First-principles data

We ran r2SCAN+D3 on CeB4 [P4/mbm] and found that its E_f is -0.67 eV atom⁻¹.
When rhombohedral perovskite PrAlO3 is calculated with HSE06+D3, the E_f is -3.52 eV atom⁻¹.